DFT results

Q: What does transition-state theory on rev-vdW-DF2//r²SCAN+rVV10 (no better than guessing on published processes) give for the initial uptake of bis(diethylamino)silane after the inhibitor aniline (100 Pa; a full layer wherever it stays) on bare Ru(0001) as against amorphous SiO2 with 4.1 × 10¹⁴ OH/cm² (10 Pa precursor partial pressure) (remark: this method missed its lab check on sticking probabilities; first steps on ideal surfaces, not a film's selectivity; one patch of a glass that a learned potential made; the reference surface relaxed to a lower form; the slab has a lower form; this approach missed its lab check on selectivity; uptake on Ru(0001) may be too high)?
A: The orders of magnitude by which uptake on Ru(0001) is faster than on SiO2 at 150 °C is 0.4, the orders of magnitude by which uptake on Ru(0001) is faster than on SiO2 at 250 °C is 1.7 and the orders of magnitude by which uptake on Ru(0001) is faster than on SiO2 at 350 °C is 2.7.